Simulation summary

With r²SCAN, we obtain for L12 CoNi3 in Pm-3m a maximum local moment m<sub>max</sub> of 2.08 μB, a magnetisation μ<sub>0M</sub> of 1.14 T, a magnitude of the spin polarisation of the Fermi-level density of states of 80 % and a magnetic energy difference ΔE = E<sub>other</sub> − E<sub>FM</sub> (lowest-energy other order) of 70 meV per magnetic atom. In the lab, Co0.25Ni0.75 (alloy, fcc, Fm-3m) shows a saturation moment per atom of 0.876 μB (298 K). In the lab, CoNi3 (Fm-3m) shows an ordered moment of 1.9 μB (for Co, neutron diffraction).
With Meep, on r2SCAN with the gap of HSE06, we obtain for Zr5Ta2Nb5O5N15 in Cm an extinction ratio of the wire grid at 248 nm of 53.3 dB.
Calculations on ZnBe2N2 in P-3m1 (no spin) with HSE yield a heat of formation of -0.7 eV per atom.
With r2SCAN+rVV10, we obtain for h-BN in P6<sub>3</sub>/mmc, No. 194 a max. principal κ<sub>L</sub> (300 K, BTE, r2SCAN) of 294.63 W/m-K.